{"formula": "CsRbNi2Cl6", "sg": "P-6m2, hexagonal", "xc": "PBE+U", "remark": "doubtful", "effective mass of electrons [m_0]": 4.72}
{"formula": "Hf4Te3SO20", "sg": "Pm, monoclinic", "xc": "LDA", "effective mass of electrons [m_0]": 0.85}